{"compound": "Cu3GdPb2Sr2O8", "space_group": "#123", "method": "r²SCAN", "n-type DOS effective mass [m₀]": 1.5, "effective density of states at the conduction band edge at 300 K [per cm³]": 4.5e+19, "CB1–CB2 separation within the CBM spin channel [eV]": 0.00, "effective mass (holes) [m₀]": 0.61, "m*_DOS,h [m₀]": 2.7, "VB effective density of states at 300 K [per cm³]": 1.1e+20}